According to r²SCAN, CuMnFeTe4 (P4122) has a Te 5s orbital occupancy per atom of 1.9, a centroid of the occupied Te 5s PDOS (E_F = 0) of -11.50 eV, a Te 5p orbital occupancy per atom of 4.5 and a centroid of the occupied Te 5p PDOS (E_F = 0) of -3.13 eV.
At the r2SCAN+rVV10 level, K2HfBr5Cl (I4mm) shows a K 3p orbital occupancy per atom of 6.0, an occupied K 3p band centre relative to the VBM of -12.47 eV, a Hf 5d orbital occupancy per atom of 2.5, a Br 4p orbital occupancy per atom of 5.5, an occupied Br 4p band centre relative to the VBM of -1.53 eV and a Cl 3p orbital occupancy per atom of 5.5.
According to r²SCAN, CrRh6Cu (P4/mmm) has a Cr 3d orbital occupancy per atom of 4.9, a centroid of the occupied Cr 3d PDOS (E_F = 0) of -2.41 eV, a Rh 4d orbital occupancy per atom of 8.2, a centroid of the occupied Rh 4d PDOS (E_F = 0) of -2.94 eV, a Cu 3d orbital occupancy per atom of 9.7 and a centroid of the occupied Cu 3d PDOS (E_F = 0) of -2.74 eV.
According to r²SCAN, Sr2PdAmO6 (P21/c) has an O 2p orbital occupancy per atom of 4.9 and a centroid of the occupied O 2p PDOS (E_F = 0) of -3.46 eV.
At the r²SCAN level, A15 Nb3Al shows a Nb 4d orbital occupancy per atom of 4.3, a centroid of the occupied Nb 4d PDOS (E_F = 0) of -1.84 eV, an Al 3p orbital occupancy per atom of 2.2 and a centroid of the occupied Al 3p PDOS (E_F = 0) of -2.50 eV.
According to r²SCAN, CuPSe (Pnma) has a Cu 3d orbital occupancy per atom of 9.7, a centroid of the occupied Cu 3d PDOS (E_F = 0) of -2.75 eV, a P 3p orbital occupancy per atom of 3.3, a Se 4p orbital occupancy per atom of 4.6 and a centroid of the occupied Se 4p PDOS (E_F = 0) of -4.05 eV.
According to r²SCAN, PdInGa3 (P21/m) has a Ga 4s orbital occupancy per atom of 1.1, a centroid of the occupied Ga 4s PDOS (E_F = 0) of -6.15 eV, a Ga 4p orbital occupancy per atom of 2.0 and a centroid of the occupied Ga 4p PDOS (E_F = 0) of -4.05 eV.
At the r²SCAN level, SrMgAgZn2 (Imm2) shows an Ag 4d orbital occupancy per atom of 9.9, a centroid of the occupied Ag 4d PDOS (E_F = 0) of -5.25 eV, a Zn 3d orbital occupancy per atom of 10 and a centroid of the occupied Zn 3d PDOS (E_F = 0) of -7.37 eV.
At the r²SCAN level, La2Pd4GaSn (P-3m1) shows a Sn 5p orbital occupancy per atom of 2.8 and a centroid of the occupied Sn 5p PDOS (E_F = 0) of -2.86 eV.
According to r2SCAN+rVV10, SiAs2 (Pnma) has a Si 3p orbital occupancy per atom of 2.4, an As 4s orbital occupancy per atom of 1.7, an occupied As 4s band centre relative to the VBM of -10.38 eV, an As 4p orbital occupancy per atom of 3.4 and an occupied As 4p band centre relative to the VBM of -3.23 eV.
According to r2SCAN+rVV10, La6SbAs3Te2 (C2/m) has a La 5d orbital occupancy per atom of 2.0, a La 4f orbital occupancy per atom of 0.2, a centroid of the occupied La 4f PDOS (E_F = 0) of -2.13 eV, a Sb 5s orbital occupancy per atom of 1.5, a centroid of the occupied Sb 5s PDOS (E_F = 0) of -8.97 eV and a Sb 5p orbital occupancy per atom of 3.7.
At the r²SCAN level, ScZrPd3 (C2/m) shows a Sc 3d orbital occupancy per atom of 1.7, a centroid of the occupied Sc 3d PDOS (E_F = 0) of -2.40 eV, a Zr 4d orbital occupancy per atom of 2.9, a centroid of the occupied Zr 4d PDOS (E_F = 0) of -2.67 eV, a Pd 4d orbital occupancy per atom of 9.2 and a centroid of the occupied Pd 4d PDOS (E_F = 0) of -3.50 eV.
At the r²SCAN level, La2Pd3AlSn4 (P-4m2) shows a La 5d orbital occupancy per atom of 2.1, a centroid of the occupied La 5d PDOS (E_F = 0) of -2.30 eV, a La 4f orbital occupancy per atom of 0.2, a centroid of the occupied La 4f PDOS (E_F = 0) of -1.64 eV, a Pd 4d orbital occupancy per atom of 9.3 and a centroid of the occupied Pd 4d PDOS (E_F = 0) of -3.40 eV.
According to r2SCAN+rVV10, K2CuCrS4 (Fddd) has a K 3p orbital occupancy per atom of 6.0, a centroid of the occupied K 3p PDOS (E_F = 0) of -13.80 eV, a Cu 3d orbital occupancy per atom of 9.6, a centroid of the occupied Cu 3d PDOS (E_F = 0) of -2.76 eV, a Cr 3d orbital occupancy per atom of 5.0 and a centroid of the occupied Cr 3d PDOS (E_F = 0) of -3.12 eV.
At the r²SCAN level, Y4NiAl12 (Im-3m) shows an Y 4d orbital occupancy per atom of 2.6, a centroid of the occupied Y 4d PDOS (E_F = 0) of -2.56 eV, a Ni 3d orbital occupancy per atom of 8.9, a centroid of the occupied Ni 3d PDOS (E_F = 0) of -2.65 eV, an Al 3p orbital occupancy per atom of 2.1 and a centroid of the occupied Al 3p PDOS (E_F = 0) of -3.36 eV.
At the r²SCAN level, ScPtIn4 (Cmcm) shows a Sc 3d orbital occupancy per atom of 1.7, a centroid of the occupied Sc 3d PDOS (E_F = 0) of -1.93 eV, a Pt 5d orbital occupancy per atom of 9.0, a centroid of the occupied Pt 5d PDOS (E_F = 0) of -3.94 eV, an In 5s orbital occupancy per atom of 1.1 and a centroid of the occupied In 5s PDOS (E_F = 0) of -6.04 eV.